* MnNiP (manganese nickel phosphide) [P4/nmm], (100) facet, 8.4 Å film: DFT-LDA density of states within about 0.2 eV of the Fermi level 0.606 states/eV per atom, spin polarisation near the Fermi level -15.87 %, largest spin moment on one atom 3.878 μB
* Pd3Ni3Ge2Si [P-62m]: HSE density of states within about 0.2 eV of the Fermi level 0.199 states/eV per atom
* intermetallic Ag3Cu, (110) film, about 8 Å thick ({100} on the underlying cubic axes), with Zn for the outermost Ag: GGA-PBEsol (remark: doubtful) density of states within about 0.2 eV of the Fermi level 0.268 states/eV per atom
* MgY2S3 [I4/mmm], (110) surface, 10.7 Å film: r²SCAN+SOC density of states within about 0.2 eV of the Fermi level 0.343 states/eV per atom
* As2Hf4PSb [P-6m2], (11-20) facet, 3.8 Å film: GGA-PBEsol density of states within about 0.2 eV of the Fermi level 0.519 states/eV per atom
* intermetallic ScZrBi, (001) film, about 8 Å thick (on the ordered crystal's own axes): HSE12s density of states within about 0.2 eV of the Fermi level 0.553 states/eV per atom
* CaAg2Ga2 [P4/nmm], (100) surface, 8.6 Å film: WC (remark: doubtful) density of states within about 0.2 eV of the Fermi level 0.521 states/eV per atom
* Sc2AlSi2 (scandium aluminum silicide) [P4/mbm], (100) facet, 16.4 Å film: HSE density of states within about 0.2 eV of the Fermi level 0.331 states/eV per atom
* intermetallic Mo2Al [P-3m1], (10-11) facet, 8.8 Å film: HSE12s density of states within about 0.2 eV of the Fermi level 0.508 states/eV per atom
* NbW4 [C2/m], (110) surface, 8.5 Å film: r²SCAN+SOC density of states within about 0.2 eV of the Fermi level 0.745 states/eV per atom
* Ti5O2 (titanium oxide) [C2/c], (001) facet, 5.4 Å film: r²SCAN+rVV10 density of states within about 0.2 eV of the Fermi level 0.855 states/eV per atom
* intermetallic LaYPdCu [F-43m]: r²SCAN+SOC density of states within about 0.2 eV of the Fermi level 0.728 states/eV per atom